First-principles data

According to DFT-r2SCAN, interstitial O near the interface of amorphous HfO2 on amorphous Al2O3 (1.5 Å into the amorphous Al2O3 from interface 1, bonded to 2 O at charge +2, bonded to 2 Al + 1 Hf at charge -2) (remark: one site in one model; one charge is only metastable; the glass itself may hold the carrier; the same calculation in HSE06 missed its lab check) has a defect level (+1/0) above E_V of a-HfO2 of -0.68 eV.
At the DFT-HSE06 level, oxygen vacancy with incorporated hydrogen near the interface between amorphous HfO2 and the amorphous SiO2 beneath it (2.7 Å into the amorphous HfO2 from interface 1) (remark: one site in one model; a metastable level; the passivant doesn't stay bonded at the defect; a nearby site is lower; a lower state of another sort isn't counted; this method missed its lab check) shows a defect level (+3/+2) above E_V of a-HfO2 of 3.91 eV.